Calculated properties

Compound, Space group, Functional, G-modulus [GPa], Young's modulus (Y) [GPa]
SrB2O3(OH)2, P21, r2SCAN+rVV10, 53, 133